Relaxed structures from a DFT study of Mn substituting for Cu at the Σ5 (210)[001] symmetric tilt grain boundary in fcc Cu; one Mn atom per 0.14 nm² of boundary, pulled along its normal at 0 K with the lateral lattice held, 30-site bicrystal 3.6 Å across at its narrowest with boundaries 12 Å apart

They can include metastable forms, forms that only their symmetry keeps from distorting, and reference structures, such as a clean host or a free molecule. Many lattices were held, and may come from another functional. Learned potentials proposed many of the starting structures, and made any amorphous part.

A periodic cell (28 Cu and 2 Mn atoms, net moment 8.7 μB), relaxed in r2SCAN with the lattice held, which leaves a compressive stress of 3.4 GPa along z:
30
Lattice="3.5828 0 0 -1.7914 4.0057 0 0 0 24.735" pbc="T T T"
Mn -0.902 3.969 0.007
Cu 0.891 2.412 1.173
Cu 2.683 0.837 1.802
Cu -0.899 3.262 2.634
Cu 0.893 1.623 3.455
Cu 2.685 0.026 4.215
Cu -0.897 2.421 5.007
Cu 0.895 0.806 5.804
Cu 0.895 3.201 6.578
Cu 2.687 1.586 7.375
Cu -0.895 3.981 8.167
Cu 0.896 2.384 8.927
Cu 2.688 0.745 9.747
Cu -0.894 3.169 10.58
Cu 0.898 1.595 11.209
Mn 2.69 0.038 12.374
Cu 0.897 1.596 13.54
Cu -0.895 3.171 14.17
Cu 2.688 0.745 15.002
Cu 0.895 2.384 15.823
Cu -0.896 3.981 16.583
Cu 2.686 1.586 17.375
Cu 0.894 3.201 18.172
Cu 0.894 0.806 18.946
Cu -0.898 2.421 19.743
Cu 2.684 0.026 20.535
Cu 0.893 1.623 21.294
Cu -0.9 3.262 22.115
Cu 2.683 0.837 22.948
Cu 0.891 2.412 23.577

A periodic cell (28 Cu and 2 Mn atoms, net moment 8.7 μB), relaxed in r2SCAN with the lattice held, which leaves a tensile stress of 2.3 GPa along z:
30
Lattice="3.5828 0 0 -1.7914 4.0057 0 0 0 25.4771" pbc="T T T"
Mn -0.899 3.914 0.006
Cu 0.894 2.343 1.201
Cu 2.686 0.764 1.895
Cu -0.897 3.2 2.722
Cu 0.894 1.583 3.558
Cu 0.894 3.998 4.355
Cu -0.897 2.402 5.16
Cu 0.894 0.803 5.974
Cu 0.894 3.208 6.779
Cu 2.685 1.608 7.592
Cu 0.894 0.012 8.398
Cu 0.894 2.425 9.194
Cu 2.685 0.807 10.03
Cu -0.898 3.24 10.858
Cu 0.894 1.659 11.552
Mn 2.687 0.087 12.748
Cu 0.894 1.656 13.942
Cu -0.898 3.235 14.635
Cu 2.684 0.801 15.463
Cu 0.893 2.416 16.298
Cu 0.893 0.001 17.095
Cu 2.684 1.597 17.899
Cu 0.892 3.197 18.712
Cu 0.893 0.792 19.517
Cu -0.899 2.392 20.33
Cu 0.892 3.988 21.135
Cu 0.893 1.574 21.932
Cu -0.899 3.192 22.767
Cu 2.685 0.759 23.594
Cu 0.893 2.34 24.287

A periodic cell (28 Cu and 2 Mn atoms, net moment 8.7 μB), relaxed in r2SCAN with the lattice held, which leaves a tensile stress of 7.1 GPa along z:
30
Lattice="3.5828 0 0 -1.7914 4.0057 0 0 0 26.2191" pbc="T T T"
Mn -0.898 3.877 0.007
Cu 0.895 2.299 1.235
Cu 2.687 0.715 1.986
Cu -0.896 3.154 2.815
Cu 0.895 1.554 3.665
Cu 0.895 3.974 4.493
Cu -0.898 2.389 5.314
Cu 0.894 0.8 6.145
Cu 0.894 3.213 6.976
Cu 2.686 1.625 7.807
Cu 0.894 0.039 8.628
Cu 0.894 2.459 9.456
Cu 2.685 0.858 10.306
Cu -0.898 3.297 11.135
Cu 0.894 1.713 11.885
Mn 2.687 0.134 13.115
Cu 0.894 1.713 14.345
Cu -0.898 3.297 15.096
Cu 2.685 0.859 15.925
Cu 0.894 2.459 16.774
Cu 0.894 0.04 17.602
Cu 2.686 1.625 18.424
Cu 0.895 3.214 19.254
Cu 0.894 0.8 20.085
Cu -0.897 2.389 20.916
Cu 0.895 3.974 21.737
Cu 0.895 1.554 22.565
Cu -0.896 3.154 23.415
Cu 2.687 0.715 24.245
Cu 0.895 2.299 24.995

A periodic cell (28 Cu and 2 Mn atoms, net moment 8.9 μB), relaxed in r2SCAN with the lattice held, which leaves a tensile stress of 11.3 GPa along z:
30
Lattice="3.5828 0 0 -1.7914 4.0057 0 0 0 26.9612" pbc="T T T"
Mn -0.901 3.859 0.003
Cu 0.894 2.275 1.272
Cu 2.688 0.685 2.076
Cu -0.895 3.125 2.911
Cu 0.896 1.537 3.774
Cu 0.896 3.961 4.63
Cu -0.895 2.381 5.468
Cu 0.897 0.8 6.318
Cu 0.898 3.218 7.173
Cu 2.69 1.638 8.022
Cu 0.899 0.057 8.86
Cu 0.899 2.481 9.716
Cu 2.69 0.892 10.578
Cu -0.893 3.332 11.413
Cu 0.9 1.74 12.217
Mn 2.694 0.156 13.483
Cu 0.899 1.741 14.753
Cu -0.894 3.331 15.556
Cu 2.689 0.892 16.391
Cu 0.899 2.481 17.254
Cu 0.899 0.058 18.111
Cu 2.69 1.639 18.949
Cu 0.898 3.219 19.798
Cu 0.897 0.799 20.652
Cu -0.895 2.381 21.502
Cu 0.896 3.96 22.34
Cu 0.896 1.537 23.195
Cu -0.895 3.125 24.059
Cu 2.687 0.686 24.894
Cu 0.894 2.275 25.697

A periodic cell (28 Cu and 2 Mn atoms, net moment 8.9 μB), relaxed in r2SCAN with the lattice held, which leaves a tensile stress of 14.6 GPa along z:
30
Lattice="3.5828 0 0 -1.7914 4.0057 0 0 0 27.7032" pbc="T T T"
Mn -0.895 3.874 0.002
Cu 0.9 2.281 1.315
Cu 2.693 0.681 2.168
Cu -0.889 3.115 3.013
Cu 0.901 1.532 3.888
Cu 0.901 3.954 4.768
Cu -0.89 2.375 5.624
Cu 0.902 0.795 6.491
Cu 0.903 3.215 7.365
Cu 2.695 1.636 8.232
Cu 0.903 0.057 9.089
Cu 0.903 2.48 9.968
Cu 2.693 0.898 10.844
Cu -0.89 3.333 11.688
Cu 0.903 1.736 12.54
Mn 2.696 0.148 13.856
Cu 0.901 1.736 15.168
Cu -0.893 3.333 16.02
Cu 2.689 0.897 16.863
Cu 0.897 2.48 17.739
Cu 0.897 0.056 18.618
Cu 2.688 1.636 19.474
Cu 0.896 3.216 20.341
Cu 0.894 0.795 21.214
Cu -0.898 2.375 22.081
Cu 0.894 3.955 22.937
Cu 0.895 1.532 23.817
Cu -0.896 3.115 24.691
Cu 2.688 0.681 25.536
Cu 0.896 2.281 26.389

A periodic cell (28 Cu and 2 Mn atoms, net moment 8.9 μB), relaxed in r2SCAN with the lattice held, which leaves a tensile stress of 17.1 GPa along z:
30
Lattice="3.5828 0 0 -1.7914 4.0057 0 0 0 28.4453" pbc="T T T"
Mn -0.885 3.876 0
Cu 0.904 2.286 1.37
Cu 2.695 0.678 2.261
Cu -0.888 3.108 3.121
Cu 0.902 1.529 4.005
Cu 0.9 3.953 4.905
Cu -0.892 2.373 5.778
Cu 0.899 0.794 6.662
Cu 0.899 3.216 7.552
Cu 2.69 1.637 8.436
Cu 0.897 0.057 9.31
Cu 0.896 2.482 10.209
Cu 2.685 0.902 11.093
Cu -0.898 3.332 11.954
Cu 0.893 1.724 12.847
Mn 2.683 0.133 14.22
Cu 0.892 1.723 15.592
Cu -0.899 3.33 16.484
Cu 2.684 0.9 17.343
Cu 0.894 2.48 18.228
Cu 0.896 0.056 19.129
Cu 2.688 1.636 20.002
Cu 0.897 3.215 20.886
Cu 0.897 0.793 21.777
Cu -0.894 2.372 22.66
Cu 0.899 3.952 23.535
Cu 0.9 1.528 24.434
Cu -0.889 3.107 25.32
Cu 2.694 0.678 26.179
Cu 0.904 2.285 27.071

A periodic cell (28 Cu and 2 Mn atoms, net moment 8.9 μB), relaxed in r2SCAN with the lattice held, which leaves a tensile stress of 18.6 GPa along z:
30
Lattice="3.5828 0 0 -1.7914 4.0057 0 0 0 29.1874" pbc="T T T"
Cu 0.899 2.313 1.452
Cu 2.689 0.694 2.377
Cu -0.893 3.115 3.247
Cu 0.898 1.535 4.139
Cu 0.897 3.955 5.054
Cu -0.895 2.371 5.945
Cu 0.897 0.789 6.841
Cu 0.899 3.208 7.748
Cu 2.692 1.625 8.645
Cu 0.901 0.041 9.533
Cu 0.901 2.462 10.447
Cu 2.691 0.882 11.342
Cu -0.893 3.304 12.21
Cu 0.898 1.687 13.133
Mn 2.692 0.106 14.584
Cu 0.896 1.69 16.05
Cu -0.894 3.308 16.973
Cu 2.688 0.887 17.843
Cu 0.897 2.469 18.733
Cu 0.898 0.048 19.652
Cu 2.69 1.632 20.541
Cu 0.897 3.215 21.438
Cu 0.897 0.796 22.343
Cu -0.894 2.379 23.242
Cu 0.897 3.962 24.132
Cu 0.897 1.541 25.046
Cu -0.892 3.12 25.938
Cu 2.689 0.696 26.81
Cu 0.899 2.313 27.729
Mn -0.891 3.896 29.177

A periodic cell (28 Cu and 2 Mn atoms, net moment 9 μB), relaxed in r2SCAN with the lattice held, which leaves a tensile stress of 18.9 GPa along z:
30
Lattice="3.5828 0 0 -1.7914 4.0057 0 0 0 29.5584" pbc="T T T"
Mn -0.893 3.893 0.006
Cu 0.898 2.32 1.534
Cu 2.69 0.698 2.448
Cu -0.893 3.118 3.328
Cu 0.898 1.536 4.219
Cu 0.897 3.957 5.14
Cu -0.895 2.372 6.032
Cu 0.897 0.789 6.932
Cu 0.898 3.207 7.843
Cu 2.69 1.623 8.742
Cu 0.898 0.039 9.636
Cu 0.898 2.461 10.556
Cu 2.689 0.88 11.448
Cu -0.894 3.3 12.325
Cu 0.897 1.677 13.24
Mn 2.692 0.104 14.765
Cu 0.898 1.677 16.306
Cu -0.892 3.299 17.225
Cu 2.691 0.881 18.104
Cu 0.899 2.463 18.994
Cu 0.901 0.043 19.916
Cu 2.693 1.627 20.81
Cu 0.901 3.211 21.71
Cu 0.9 0.793 22.621
Cu -0.892 2.376 23.522
Cu 0.899 3.961 24.414
Cu 0.899 1.54 25.335
Cu -0.892 3.12 26.227
Cu 2.691 0.701 27.104
Cu 0.899 2.324 28.021

A periodic cell (28 Cu and 2 Mn atoms, net moment 8 μB), relaxed in PBEsol with the lattice held, which leaves a compressive stress of 2.1 GPa along z:
30
Lattice="3.5692 0 0 -1.7846 3.9905 0 0 0 24.6412" pbc="T T T"
Mn -0.898 3.927 -0.002
Cu 0.888 2.387 1.148
Cu 2.673 0.813 1.744
Cu -0.897 3.234 2.596
Cu 0.889 1.601 3.421
Cu 2.673 0.014 4.175
Cu -0.896 2.404 4.973
Cu 0.889 0.797 5.77
Cu 0.889 3.189 6.546
Cu 2.674 1.582 7.344
Cu -0.895 3.972 8.141
Cu 0.889 2.385 8.895
Cu 2.675 0.751 9.72
Cu -0.895 3.172 10.573
Cu 0.89 1.598 11.168
Mn 2.676 0.059 12.319
Cu 0.89 1.602 13.468
Cu -0.895 3.176 14.065
Cu 2.675 0.754 14.916
Cu 0.89 2.387 15.741
Cu -0.895 3.974 16.496
Cu 2.674 1.583 17.293
Cu 0.889 3.19 18.091
Cu 0.889 0.797 18.867
Cu -0.895 2.404 19.664
Cu 2.673 0.014 20.461
Cu 0.889 1.601 21.216
Cu -0.897 3.234 22.041
Cu 2.673 0.812 22.894
Cu 0.888 2.386 23.489

A periodic cell (28 Cu and 2 Mn atoms, net moment 8 μB), relaxed in PBEsol with the lattice held, which leaves a tensile stress of 3.6 GPa along z:
30
Lattice="3.5692 0 0 -1.7846 3.9905 0 0 0 25.3805" pbc="T T T"
Mn -0.906 3.885 -0.002
Cu 0.881 2.326 1.176
Cu 2.666 0.748 1.838
Cu -0.904 3.177 2.685
Cu 0.881 1.565 3.523
Cu 0.881 3.973 4.316
Cu -0.903 2.386 5.126
Cu 0.881 0.793 5.94
Cu 0.881 3.194 6.747
Cu 2.666 1.602 7.561
Cu 0.881 0.014 8.372
Cu 0.881 2.422 9.164
Cu 2.666 0.81 10.002
Cu -0.903 3.239 10.85
Cu 0.882 1.661 11.511
Mn 2.668 0.105 12.689
Cu 0.882 1.662 13.867
Cu -0.903 3.24 14.527
Cu 2.666 0.812 15.375
Cu 0.881 2.424 16.214
Cu 0.881 0.016 17.006
Cu 2.666 1.603 17.816
Cu 0.881 3.196 18.63
Cu 0.881 0.796 19.438
Cu -0.903 2.388 20.251
Cu 0.881 3.976 21.062
Cu 0.881 1.568 21.854
Cu -0.904 3.18 22.692
Cu 2.666 0.751 23.54
Cu 0.881 2.33 24.201

A periodic cell (28 Cu and 2 Mn atoms, net moment 8.2 μB), relaxed in PBEsol with the lattice held, which leaves a tensile stress of 8.5 GPa along z:
30
Lattice="3.5692 0 0 -1.7846 3.9905 0 0 0 26.1197" pbc="T T T"
Mn -0.907 3.857 0
Cu 0.881 2.289 1.208
Cu 2.666 0.706 1.93
Cu -0.903 3.137 2.778
Cu 0.882 1.541 3.63
Cu 0.881 3.953 4.455
Cu -0.903 2.373 5.281
Cu 0.881 0.791 6.113
Cu 0.882 3.198 6.947
Cu 2.666 1.616 7.779
Cu 0.882 0.036 8.605
Cu 0.881 2.448 9.43
Cu 2.666 0.852 10.282
Cu -0.904 3.283 11.131
Cu 0.881 1.699 11.852
Mn 2.668 0.131 13.06
Cu 0.881 1.699 14.269
Cu -0.905 3.282 14.99
Cu 2.664 0.851 15.839
Cu 0.88 2.447 16.69
Cu 0.88 0.035 17.515
Cu 2.665 1.614 18.342
Cu 0.88 3.196 19.173
Cu 0.879 0.789 20.007
Cu -0.905 2.372 20.839
Cu 0.88 3.951 21.665
Cu 0.88 1.539 22.491
Cu -0.904 3.135 23.342
Cu 2.665 0.705 24.191
Cu 0.88 2.288 24.912

A periodic cell (28 Cu and 2 Mn atoms, net moment 8.4 μB), relaxed in PBEsol with the lattice held, which leaves a tensile stress of 12.5 GPa along z:
30
Lattice="3.5692 0 0 -1.7846 3.9905 0 0 0 26.8589" pbc="T T T"
Cu 0.88 2.268 1.235
Cu 2.665 0.679 2.012
Cu -0.904 3.108 2.867
Cu 0.88 1.524 3.731
Cu 0.88 3.938 4.586
Cu -0.905 2.362 5.43
Cu 0.879 0.786 6.28
Cu 0.88 3.197 7.138
Cu 2.665 1.62 7.988
Cu 0.88 0.045 8.833
Cu 0.879 2.459 9.686
Cu 2.662 0.875 10.551
Cu -0.907 3.303 11.406
Cu 0.879 1.714 12.183
Mn 2.665 0.136 13.424
Cu 0.877 1.714 14.665
Cu -0.908 3.302 15.442
Cu 2.661 0.872 16.297
Cu 0.877 2.457 17.161
Cu 0.878 0.043 18.016
Cu 2.663 1.619 18.86
Cu 0.878 3.196 19.71
Cu 0.878 0.785 20.567
Cu -0.906 2.361 21.419
Cu 0.878 3.936 22.262
Cu 0.878 1.522 23.116
Cu -0.905 3.108 23.981
Cu 2.664 0.678 24.836
Cu 0.879 2.268 25.613
Mn -0.907 3.845 26.855

A periodic cell (28 Cu and 2 Mn atoms, net moment 8.4 μB), relaxed in PBEsol with the lattice held, which leaves a tensile stress of 15.8 GPa along z:
30
Lattice="3.5692 0 0 -1.7846 3.9905 0 0 0 27.5982" pbc="T T T"
Cu 0.884 2.276 1.265
Cu 2.669 0.679 2.094
Cu -0.901 3.104 2.959
Cu 0.883 1.525 3.837
Cu 0.882 3.938 4.717
Cu -0.903 2.363 5.578
Cu 0.882 0.788 6.45
Cu 0.882 3.199 7.328
Cu 2.667 1.625 8.198
Cu 0.882 0.049 9.062
Cu 0.881 2.463 9.941
Cu 2.664 0.883 10.819
Cu -0.905 3.307 11.684
Cu 0.88 1.71 12.513
Mn 2.666 0.127 13.786
Cu 0.88 1.71 15.064
Cu -0.905 3.307 15.895
Cu 2.664 0.883 16.76
Cu 0.881 2.462 17.636
Cu 0.881 0.048 18.517
Cu 2.666 1.622 19.38
Cu 0.882 3.198 20.249
Cu 0.882 0.785 21.129
Cu -0.902 2.361 21.999
Cu 0.883 3.935 22.861
Cu 0.883 1.522 23.742
Cu -0.901 3.102 24.619
Cu 2.669 0.678 25.483
Cu 0.884 2.275 26.314
Mn -0.902 3.86 27.589

A periodic cell (28 Cu and 2 Mn atoms, net moment 8.5 μB), relaxed in PBEsol with the lattice held, which leaves a tensile stress of 18.4 GPa along z:
30
Lattice="3.5692 0 0 -1.7846 3.9905 0 0 0 28.3374" pbc="T T T"
Cu 0.885 2.295 1.298
Cu 2.67 0.689 2.177
Cu -0.899 3.107 3.053
Cu 0.884 1.528 3.944
Cu 0.883 3.939 4.848
Cu -0.902 2.361 5.729
Cu 0.883 0.784 6.619
Cu 0.883 3.193 7.517
Cu 2.669 1.616 8.408
Cu 0.883 0.038 9.289
Cu 0.883 2.45 10.192
Cu 2.667 0.871 11.082
Cu -0.903 3.288 11.96
Cu 0.882 1.681 12.84
Mn 2.666 0.095 14.155
Cu 0.882 1.681 15.466
Cu -0.903 3.287 16.347
Cu 2.666 0.869 17.223
Cu 0.883 2.448 18.113
Cu 0.883 0.037 19.017
Cu 2.667 1.615 19.898
Cu 0.883 3.193 20.789
Cu 0.883 0.784 21.687
Cu -0.902 2.36 22.576
Cu 0.884 3.938 23.458
Cu 0.884 1.527 24.362
Cu -0.9 3.105 25.252
Cu 2.67 0.688 26.128
Cu 0.884 2.293 27.01
Mn -0.9 3.881 28.327

A periodic cell (28 Cu and 2 Mn atoms, net moment 8.5 μB), relaxed in PBEsol with the lattice held, which leaves a tensile stress of 20.1 GPa along z:
30
Lattice="3.5692 0 0 -1.7846 3.9905 0 0 0 29.0767" pbc="T T T"
Cu 0.882 2.325 1.338
Cu 2.666 0.709 2.271
Cu -0.903 3.116 3.161
Cu 0.879 1.537 4.063
Cu 0.879 3.945 4.986
Cu -0.905 2.363 5.887
Cu 0.88 0.782 6.796
Cu 0.88 3.187 7.712
Cu 2.665 1.607 8.621
Cu 0.88 0.025 9.521
Cu 0.88 2.434 10.444
Cu 2.664 0.853 11.347
Cu -0.906 3.261 12.237
Cu 0.879 1.646 13.167
Mn 2.663 0.058 14.519
Cu 0.879 1.644 15.878
Cu -0.905 3.26 16.809
Cu 2.664 0.853 17.699
Cu 0.88 2.433 18.602
Cu 0.881 0.026 19.526
Cu 2.666 1.607 20.426
Cu 0.882 3.187 21.333
Cu 0.881 0.783 22.25
Cu -0.905 2.364 23.159
Cu 0.881 3.945 24.059
Cu 0.881 1.538 24.981
Cu -0.902 3.117 25.884
Cu 2.667 0.709 26.775
Cu 0.882 2.325 27.704
Mn -0.901 3.912 29.054

A periodic cell (28 Cu and 2 Mn atoms, net moment 8.5 μB), relaxed in PBEsol with the lattice held, which leaves a tensile stress of 21.1 GPa along z:
30
Lattice="3.5692 0 0 -1.7846 3.9905 0 0 0 29.8159" pbc="T T T"
Cu 0.877 2.367 1.396
Cu 2.661 0.74 2.373
Cu -0.908 3.138 3.274
Cu 0.876 1.554 4.191
Cu 0.876 3.959 5.128
Cu -0.908 2.371 6.046
Cu 0.878 0.784 6.972
Cu 0.879 3.183 7.904
Cu 2.664 1.597 8.83
Cu 0.879 0.011 9.747
Cu 0.879 2.415 10.686
Cu 2.663 0.831 11.602
Cu -0.905 3.228 12.503
Cu 0.878 1.602 13.479
Mn 2.661 0.02 14.892
Cu 0.876 1.601 16.305
Cu -0.907 3.227 17.281
Cu 2.66 0.828 18.182
Cu 0.877 2.411 19.099
Cu 0.878 0.009 20.036
Cu 2.662 1.595 20.953
Cu 0.877 3.182 21.879
Cu 0.876 0.781 22.811
Cu -0.909 2.368 23.737
Cu 0.875 3.955 24.654
Cu 0.876 1.551 25.592
Cu -0.909 3.136 26.509
Cu 2.661 0.738 27.411
Cu 0.876 2.364 28.384
Mn -0.907 3.947 29.794

A periodic cell (28 Cu and 2 Mn atoms, net moment 8.6 μB), relaxed in PBEsol with the lattice held, which leaves a tensile stress of 21.2 GPa along z:
30
Lattice="3.5692 0 0 -1.7846 3.9905 0 0 0 30.1855" pbc="T T T"
Cu 0.88 2.382 1.455
Cu 2.664 0.75 2.44
Cu -0.906 3.143 3.347
Cu 0.879 1.556 4.266
Cu 0.879 3.961 5.205
Cu -0.906 2.373 6.124
Cu 0.879 0.783 7.057
Cu 0.882 3.182 7.989
Cu 2.667 1.591 8.923
Cu 0.881 0.003 9.843
Cu 0.881 2.404 10.785
Cu 2.666 0.819 11.7
Cu -0.902 3.211 12.607
Cu 0.881 1.58 13.592
Mn 2.663 0.01 15.082
Cu 0.881 1.58 16.555
Cu -0.903 3.211 17.535
Cu 2.667 0.818 18.444
Cu 0.882 2.404 19.361
Cu 0.882 0.001 20.301
Cu 2.667 1.59 21.221
Cu 0.883 3.178 22.154
Cu 0.881 0.78 23.084
Cu -0.906 2.369 24.016
Cu 0.88 3.958 24.935
Cu 0.88 1.555 25.875
Cu -0.905 3.14 26.795
Cu 2.663 0.749 27.701
Cu 0.88 2.38 28.686
Mn -0.904 3.952 30.165

A periodic cell (28 Cu and 2 Mn atoms, net moment 8.4 μB), relaxed in RPBE with the lattice held, which leaves a compressive stress of 1.8 GPa along z:
30
Lattice="3.6801 0 0 -1.84 4.1144 0 0 0 25.4065" pbc="T T T"
Mn -0.927 4.057 0.003
Cu 0.914 2.47 1.193
Cu 2.755 0.845 1.818
Cu -0.925 3.339 2.688
Cu 0.915 1.654 3.535
Cu 2.756 0.016 4.318
Cu -0.924 2.48 5.134
Cu 0.916 0.823 5.954
Cu 0.917 3.286 6.755
Cu 2.757 1.629 7.575
Cu -0.922 4.093 8.391
Cu 0.918 2.454 9.174
Cu 2.759 0.769 10.021
Cu -0.921 3.263 10.89
Cu 0.919 1.637 11.516
Mn 2.761 0.048 12.706
Cu 0.92 1.636 13.897
Cu -0.921 3.261 14.522
Cu 2.759 0.767 15.392
Cu 0.918 2.452 16.239
Cu -0.922 4.091 17.021
Cu 2.758 1.627 17.838
Cu 0.917 3.284 18.657
Cu 0.917 0.82 19.458
Cu -0.923 2.477 20.278
Cu 2.756 0.013 21.095
Cu 0.916 1.652 21.877
Cu -0.925 3.337 22.724
Cu 2.755 0.842 23.593
Cu 0.915 2.468 24.22

A periodic cell (28 Cu and 2 Mn atoms, net moment 8.4 μB), relaxed in RPBE with the lattice held, which leaves a tensile stress of 2.5 GPa along z:
30
Lattice="3.6801 0 0 -1.84 4.1144 0 0 0 26.1687" pbc="T T T"
Mn -0.928 4.007 0.002
Cu 0.915 2.403 1.221
Cu 2.755 0.774 1.912
Cu -0.924 3.277 2.778
Cu 0.916 1.614 3.64
Cu 0.916 4.095 4.461
Cu -0.924 2.458 5.291
Cu 0.916 0.815 6.128
Cu 0.917 3.288 6.961
Cu 2.757 1.646 7.798
Cu 0.917 0.008 8.628
Cu 0.917 2.49 9.449
Cu 2.757 0.827 10.311
Cu -0.923 3.33 11.176
Cu 0.917 1.7 11.868
Mn 2.76 0.096 13.086
Cu 0.917 1.7 14.304
Cu -0.923 3.329 14.997
Cu 2.756 0.826 15.862
Cu 0.917 2.489 16.724
Cu 0.916 0.008 17.545
Cu 2.756 1.645 18.375
Cu 0.916 3.287 19.212
Cu 0.916 0.815 20.045
Cu -0.924 2.457 20.882
Cu 0.915 4.094 21.712
Cu 0.915 1.613 22.533
Cu -0.925 3.276 23.395
Cu 2.755 0.773 24.26
Cu 0.914 2.403 24.952

A periodic cell (28 Cu and 2 Mn atoms, net moment 8.5 μB), relaxed in RPBE with the lattice held, which leaves a tensile stress of 6.3 GPa along z:
30
Lattice="3.6801 0 0 -1.84 4.1144 0 0 0 26.9309" pbc="T T T"
Mn -0.926 3.972 -0.001
Cu 0.917 2.357 1.248
Cu 2.758 0.722 2
Cu -0.922 3.228 2.868
Cu 0.919 1.582 3.743
Cu 0.918 4.067 4.597
Cu -0.922 2.438 5.445
Cu 0.918 0.807 6.301
Cu 0.918 3.286 7.16
Cu 2.759 1.654 8.017
Cu 0.919 0.025 8.863
Cu 0.918 2.51 9.717
Cu 2.758 0.865 10.593
Cu -0.922 3.371 11.461
Cu 0.92 1.736 12.213
Mn 2.763 0.121 13.464
Cu 0.92 1.736 14.713
Cu -0.921 3.37 15.465
Cu 2.758 0.864 16.332
Cu 0.919 2.51 17.208
Cu 0.919 0.024 18.062
Cu 2.759 1.654 18.909
Cu 0.919 3.285 19.766
Cu 0.918 0.807 20.625
Cu -0.922 2.438 21.481
Cu 0.918 4.067 22.328
Cu 0.917 1.582 23.182
Cu -0.922 3.228 24.058
Cu 2.758 0.722 24.926
Cu 0.916 2.357 25.678

A periodic cell (28 Cu and 2 Mn atoms, net moment 8.6 μB), relaxed in RPBE with the lattice held, which leaves a tensile stress of 9.3 GPa along z:
30
Lattice="3.6801 0 0 -1.84 4.1144 0 0 0 27.6931" pbc="T T T"
Cu 0.916 2.342 1.281
Cu 2.757 0.7 2.09
Cu -0.923 3.204 2.965
Cu 0.916 1.569 3.855
Cu 0.916 4.057 4.739
Cu -0.924 2.431 5.604
Cu 0.915 0.804 6.481
Cu 0.916 3.287 7.364
Cu 2.756 1.661 8.241
Cu 0.916 0.036 9.106
Cu 0.916 2.523 9.989
Cu 2.755 0.888 10.879
Cu -0.926 3.392 11.754
Cu 0.916 1.751 12.562
Mn 2.758 0.127 13.846
Cu 0.916 1.751 15.128
Cu -0.925 3.392 15.937
Cu 2.755 0.887 16.812
Cu 0.916 2.523 17.701
Cu 0.917 0.036 18.585
Cu 2.756 1.661 19.45
Cu 0.916 3.287 20.326
Cu 0.916 0.805 21.209
Cu -0.924 2.431 22.086
Cu 0.916 4.057 22.951
Cu 0.916 1.57 23.835
Cu -0.923 3.206 24.725
Cu 2.757 0.701 25.599
Cu 0.916 2.342 26.408
Mn -0.926 3.966 27.69

A periodic cell (28 Cu and 2 Mn atoms, net moment 8.7 μB), relaxed in RPBE with the lattice held, which leaves a tensile stress of 11.8 GPa along z:
30
Lattice="3.6801 0 0 -1.84 4.1144 0 0 0 28.4553" pbc="T T T"
Mn -0.927 3.991 -0.003
Cu 0.914 2.359 1.314
Cu 2.755 0.708 2.174
Cu -0.925 3.207 3.06
Cu 0.914 1.575 3.964
Cu 0.913 4.061 4.874
Cu -0.928 2.435 5.759
Cu 0.912 0.81 6.656
Cu 0.913 3.292 7.561
Cu 2.752 1.666 8.458
Cu 0.912 0.04 9.342
Cu 0.912 2.526 10.253
Cu 2.751 0.897 11.155
Cu -0.929 3.395 12.042
Cu 0.911 1.743 12.904
Mn 2.754 0.114 14.222
Cu 0.913 1.746 15.54
Cu -0.928 3.396 16.401
Cu 2.752 0.898 17.287
Cu 0.913 2.529 18.19
Cu 0.914 0.044 19.1
Cu 2.754 1.669 19.985
Cu 0.915 3.294 20.883
Cu 0.913 0.811 21.787
Cu -0.927 2.436 22.685
Cu 0.913 4.061 23.57
Cu 0.914 1.576 24.48
Cu -0.926 3.206 25.383
Cu 2.755 0.708 26.268
Cu 0.915 2.36 27.132

A periodic cell (28 Cu and 2 Mn atoms, net moment 8.7 μB), relaxed in RPBE with the lattice held, which leaves a tensile stress of 13.7 GPa along z:
30
Lattice="3.6801 0 0 -1.84 4.1144 0 0 0 29.2175" pbc="T T T"
Cu 0.911 2.384 1.35
Cu 2.753 0.723 2.262
Cu -0.928 3.214 3.162
Cu 0.91 1.584 4.078
Cu 0.91 4.067 5.013
Cu -0.93 2.438 5.918
Cu 0.909 0.81 6.834
Cu 0.91 3.29 7.761
Cu 2.75 1.662 8.678
Cu 0.909 0.033 9.584
Cu 0.909 2.516 10.518
Cu 2.747 0.885 11.435
Cu -0.933 3.376 12.334
Cu 0.907 1.716 13.247
Mn 2.748 0.079 14.599
Cu 0.908 1.715 15.957
Cu -0.933 3.375 16.872
Cu 2.747 0.885 17.771
Cu 0.909 2.513 18.687
Cu 0.909 0.031 19.621
Cu 2.75 1.661 20.527
Cu 0.909 3.289 21.443
Cu 0.908 0.808 22.369
Cu -0.932 2.437 23.286
Cu 0.909 4.067 24.192
Cu 0.909 1.584 25.126
Cu -0.93 3.212 26.042
Cu 2.751 0.722 26.942
Cu 0.91 2.383 27.855
Mn -0.93 4.019 29.208

A periodic cell (28 Cu and 2 Mn atoms, net moment 8.7 μB), relaxed in RPBE with the lattice held, which leaves a tensile stress of 15.0 GPa along z:
30
Lattice="3.6801 0 0 -1.84 4.1144 0 0 0 29.9797" pbc="T T T"
Cu 0.92 2.429 1.388
Cu 2.76 0.756 2.351
Cu -0.92 3.237 3.266
Cu 0.918 1.606 4.195
Cu 0.917 4.084 5.15
Cu -0.924 2.449 6.077
Cu 0.916 0.816 7.012
Cu 0.916 3.293 7.958
Cu 2.758 1.659 8.895
Cu 0.918 0.023 9.821
Cu 0.916 2.503 10.775
Cu 2.756 0.873 11.705
Cu -0.924 3.354 12.618
Cu 0.915 1.682 13.584
Mn 2.754 0.047 14.985
Cu 0.914 1.683 16.382
Cu -0.926 3.355 17.345
Cu 2.753 0.874 18.26
Cu 0.914 2.506 19.189
Cu 0.916 0.026 20.143
Cu 2.757 1.661 21.07
Cu 0.918 3.294 22.007
Cu 0.916 0.818 22.951
Cu -0.925 2.452 23.888
Cu 0.918 4.086 24.814
Cu 0.918 1.607 25.768
Cu -0.921 3.239 26.699
Cu 2.76 0.758 27.613
Cu 0.919 2.429 28.574
Mn -0.919 4.065 29.971
